With DFT-r2SCAN, we obtain for Y2RuSnC in P4/mmm a σ_abs/V for a small spherical nanoparticle in water at λ = 400–700 nm of 17 μm²/μm³ and a σ_abs/V for a small spherical nanoparticle in water at λ = 700–1350 nm of 7.2 μm²/μm³.

With DFT-r2SCAN, we obtain for V2Al5Ge5 in Cmcm a σ_abs/V for a small spherical nanoparticle in water at λ = 400–700 nm of 8.3 μm²/μm³ and a σ_abs/V for a small spherical nanoparticle in water at λ = 700–1350 nm of 3.6 μm²/μm³.

Calculations on ordered Ta0.1Nb0.9 in P4/mmm, tetragonal with DFT-r2SCAN yield a σ_abs/V for a small spherical nanoparticle in water at λ = 400–700 nm of 13 μm²/μm³ and a σ_abs/V for a small spherical nanoparticle in water at λ = 700–1350 nm of 4.6 μm²/μm³.

Calculations on Ir3Cu in R-3m, rhombohedral with DFT-r2SCAN yield a σ_abs/V for a small spherical nanoparticle in water at λ = 400–700 nm of 9.6 μm²/μm³ and a σ_abs/V for a small spherical nanoparticle in water at λ = 700–1350 nm of 1.8 μm²/μm³.

With DFT-r2SCAN, we obtain for V3Ru3Si2 in R3m a σ_abs/V for a small spherical nanoparticle in water at λ = 400–700 nm of 6.5 μm²/μm³ and a σ_abs/V for a small spherical nanoparticle in water at λ = 700–1350 nm of 2.3 μm²/μm³.

Calculations on MgMoRh6 in P4/mmm, tetragonal with DFT-r2SCAN yield a σ_abs/V for a small spherical nanoparticle in water at λ = 400–700 nm of 6.8 μm²/μm³ and a σ_abs/V for a small spherical nanoparticle in water at λ = 700–1350 nm of 2.2 μm²/μm³.

Calculations on FePt (iron platinum) in I4_1/amd, tetragonal with DFT-r2SCAN yield a σ_abs/V for a small spherical nanoparticle in water at λ = 400–700 nm of 12 μm²/μm³ and a σ_abs/V for a small spherical nanoparticle in water at λ = 700–1350 nm of 4.8 μm²/μm³.

Calculations on Zr2Ru5ZnSi2 in P4/mbm with DFT-r2SCAN yield a σ_abs/V for a small spherical nanoparticle in water at λ = 400–700 nm of 10 μm²/μm³ and a σ_abs/V for a small spherical nanoparticle in water at λ = 700–1350 nm of 3.8 μm²/μm³.

With DFT-r2SCAN, we obtain for Pd8GeSb2 in Immm, orthorhombic a σ_abs/V for a small spherical nanoparticle in water at λ = 400–700 nm of 19 μm²/μm³ and a σ_abs/V for a small spherical nanoparticle in water at λ = 700–1350 nm of 4.4 μm²/μm³.

Calculations on Y2ZrTe4 in C2/m with r2SCAN+rVV10 yield a σ_abs/V for a small spherical nanoparticle in water at λ = 400–700 nm of 11 μm²/μm³ and a σ_abs/V for a small spherical nanoparticle in water at λ = 700–1350 nm of 6.7 μm²/μm³.

Calculations on Co7Ni2 in P-31m with DFT-r2SCAN yield a σ_abs/V for a small spherical nanoparticle in water at λ = 400–700 nm of 13 μm²/μm³ and a σ_abs/V for a small spherical nanoparticle in water at λ = 700–1350 nm of 3.4 μm²/μm³.

With DFT-r2SCAN, we obtain for Y6NiRh5 in Cmmm, orthorhombic a σ_abs/V for a small spherical nanoparticle in water at λ = 400–700 nm of 23 μm²/μm³ and a σ_abs/V for a small spherical nanoparticle in water at λ = 700–1350 nm of 6.2 μm²/μm³.